First-principles data

MnO4Pt (#18), wavelength: 193 by HSE06 with independent particles → absorption coefficient at 193 nm on HSE06's bands 111.68 per μm, electronic permittivity by independent particles on HSE06's bands 7.67
CsI2K (#166) by HSE06 → calculated least direct gap 4.94 eV